DFT results

[r²SCAN+rVV10 and r²SCAN] Ba2GeSe2S2 (P2_1/m, no. 11): electron Frohlich coupling = 2.21, electron polaron binding = 47 meV, electron polaron mass = 0.85 m_e, hole Frohlich coupling = 2.76, hole polaron binding = 60 meV, hole polaron mass = 1.8 m_e
[r2SCAN] ZnHfO3 (R-3c, no. 167) (remark: has imaginary modes): most imaginary phonon frequency = -42 cm-1, highest phonon frequency = 752 cm-1